Calculated properties

| compound | symmetry | system | theory | result |
|---|---|---|---|---|
| GdMo2Al4 | I4/mmm | - | r²SCAN | m(Gd) 7.14 Bohr magnetons; m(Mo) -0.16 Bohr magnetons |
| trigonal ordered Cd$_{0.5}$Zn$_{0.5}$Te | P3m1 | Vac$_{\mathrm{Cd}}$ | r2SCAN+rVV10 with HSE06 band edges | acceptor level (−/0) above E$_v$ 0.00 eV; acceptor level (−/0) below E$_c$ 1.69 eV; double acceptor level (2−/−) above E$_v$ 0.43 eV; double acceptor level (2−/−) below E$_c$ 1.26 eV |
| D022 HfAl3 | I4/mmm | (101) surface, ending in Al over Al and Hf and, on the other side, ending in Al over Hf | r²SCAN | average surface energy 1.87 J/m2; mean direction-averaged surface stress (tensile positive) 1.4 N/m |
| 6H-Ta$_2$Ba$_4$O$_9$ | P6$_3$/m | Mo$_{\mathrm{Ta}}$ | r2SCAN with HSE06 band edges | triple acceptor level (3−/2−) above E$_v$ 5.56 eV; triple acceptor level (3−/2−) below E$_c$ 0.03 eV |